Computed values

With r²SCAN-D4/SMD//B3LYP-D4, we obtain for the oxidation by H₂O₂(aq) combined with H₃O⁺ of the gallium-arsenic bond in the Ga(OH)₂(H₂O)-AsH₂ cluster used to model GaAs (3 more explicit waters, c(etchant) = 1 mol/L, etchant preassembled, oxidation in multiple steps) (remark: this method missed its lab check; B3LYP-D4 and ωB97M-V disagree, so the saddle may be misplaced; the metal has fewer neighbors than in many solids, so may react far more easily than its film; the metal may hold too few waters; ωB97M-V's barriers on metals are below measured ones) a ΔG‡ at 25 °C (maximum rise in G from the reactants or any prior minimum) of 62.7 kJ/mol and a log₁₀(k_TST/s⁻¹) per bond (25 °C, [preassociated etchant] = 1 M) of 1.8.

With r²SCAN, we obtain for an O atom (bonded to 1 In and 3 Zn; 3.02 Å from the defect) at interstitial H (charge -1; as H on metal; nearest metals Zn at 1.6 Å, Zn at 1.8 Å, Zn at 2.3 Å, Zn at 3.1 Å and In at 3.3 Å) in amorphous InZnO_x (In/Zn = 1/2) (remark: not checked against measurements; a learned potential made the glass; usually not the lowest form at this charge; includes a lasting rearrangement of the glass; without the cell's charged background, about 0.2 eV higher per unit of positive charge; with the core hole its sign may differ) an O 1s XPS binding energy shift (initial-state approximation) referenced to the mean of all O sites in the defect-free film of -0.45 eV and an O 1s binding energy shift without final-state effects, relative to the same atom in the absence of the defect of -0.07 eV.

Calculations on gaseous (SiH2O)3⁺ (doublet, cation of: cyclotrisiloxane) with ωB97X-D3(BJ) yield a smallest silicon-oxygen bond distance of 1.577 Å, a maximum bond length d_max(Si–O) of 1.715 Å, a smallest silicon-hydrogen bond distance of 1.466 Å and a maximum bond length d_max(Si–H) of 1.570 Å.

With a collision-limit estimate on CCSD(T)//PBE0-D3(BJ), we obtain for the gas-phase reaction Hf(NMe2)2(OiPr)2 → Hf(NMe2)2(OiPr) + OiPr (remark: not checked against measurements) a maximum possible log10 k∞ at 200 °C, k∞ in s⁻¹ of -37.7, a maximum possible log10 k∞ at 300 °C, k∞ in s⁻¹ of -27.7 and a maximum possible log10 k∞ at 400 °C, k∞ in s⁻¹ of -20.7.